Calculated properties

* bare, unpassivated (110) NiAl, surface Ni atom (bonded to 6 Al and 4 Ni, and to I of the adsorbate; 0.1 Å below the adsorbate-free surface's top heavy atom; one of 2 alike) beside intact adsorbed SiH2I2, at a coverage of 1.08/nm²: r2SCAN+rVV10 (remark: partly dissociated, with a bond stretched by over 18%) shortest Ni-Al bond distance 2.41 Å, d_max(Ni–Al) 2.55 Å, length of the shortest nickel–nickel bond 2.81 Å, maximum Ni–Ni bond length 2.95 Å, Ni(surface)-I(adsorbate) bond distance 2.64 Å